Simulation summary

At the rev-vdW-DF2//r2SCAN+rVV10 level, the etch step (*Si)(*SiH)2Si• + BCl3(g) → (*Si)(*SiH)2SiCl + BCl2(g) (the dangling bond taking Cl from BCl3) on slab of Si(110) whose top-layer atoms are each capped with one H (1.25 nm² slab model) (remark: not checked against measurements) shows an energy change on adsorption of the intact reactant (negative if bound) of -0.31 eV, a reaction energy from separated reactants to separated products of 0.86 eV, a reaction energy before product desorption (relative to isolated reactants) of 0.60 eV and an E_des of the gaseous product of 0.26 eV.